Computed values

According to r2SCAN, the (0001) surface of SiB3CP3 (space group P3m1) (remark: may be polar) has a surface energy of 2.90 J/m2.
According to r2SCAN, the (110) surface of ScOF (space group Fddd) has a surface energy of 0.72 J/m2.